Formula & System & Functional & Remark & Substrate deformation energy E_def,sub [eV] & E_def(adsorbate) [eV] & Interaction energy (E_int) of the distorted fragments, adsorbate and surface [eV] & Nonlocal dispersion contribution to the adsorption energy [eV] & Change in vibrational zero-point energy (ZPE) due to adsorption [eV] & Largest harmonic wavenumber of the adsorbed species [1/cm] \\
\hline
adsorption structure of N₂ on dehydrated a-SiO₂ bearing 1.4 free OH nm⁻² and strained, surface-exposed silicon atoms & non-dissociative adsorption, θ = 0.69 nm⁻² & r2SCAN+rVV10 & one small patch, and a learned potential made the glass; the surface is metastable, as it has a lower form & 0.01 & 0.00 & -0.21 & -0.11 & 0.02 & 2430 \\